Calculated properties

- C8H18O12U (space group P-1): r2SCAN+rVV10 field gradient Vzz (U) 101 ×10²¹ V/m², field gradient's asymmetry (U) 0.20
- Pb3S2Cl2 (space group C2/m): r2SCAN+rVV10 field gradient Vzz (S) -2.34 ×10²¹ V/m², field gradient's asymmetry (S) 0.42, quadrupole coupling size (S) 3.93 MHz, highest NQR line (S) 2.02 MHz, field gradient Vzz (Cl) -3.52 ×10²¹ V/m², field gradient's asymmetry (Cl) 0.25